Calculated properties

According to r2SCAN, rhombohedral TaNb₂InC₂ (#160) has a minimum anti-site pair energy of 0.22 eV.